Simulation summary

r2SCAN+SOC run on Ca(HSeO3)2·H2O in P-1, holes in the valence band (remark: The holes are so heavy that they may hop rather than move in bands, which the calculation assumes) finished: thermopower at 600 K for a doping level of 1e+18 cm⁻³ = 761 uV/K, thermopower at 600 K for a doping level of 1e+19 cm⁻³ = 562 uV/K, thermopower at 600 K for a doping level of 1e+20 cm⁻³ = 363 uV/K, thermopower at 600 K for a doping level of 1e+21 cm⁻³ = 157 uV/K
r2SCAN+rVV10 run on AgAlGeSe4 in I-4 finished: root mean square atomic displacement (Ag, ∥ c, 298 K) = 0.156 Å, rms displacement of Ag perpendicular to c at 298 K = 0.151 Å, root mean square atomic displacement (Al, ∥ c, 298 K) = 0.108 Å, rms displacement of Al perpendicular to c at 298 K = 0.117 Å, root mean square atomic displacement (Ge, ∥ c, 298 K) = 0.103 Å, rms displacement of Ge perpendicular to c at 298 K = 0.101 Å